Calculated properties

HSE06+D3 predicts that δ-MoN (P63mc) has a spin moment per Mo atom of 0.00 μ_B.
r2SCAN meta-GGA predicts that Ir3Ge7-type molybdenum antimonide has a spin moment per Mo atom of 0.00 μ_B.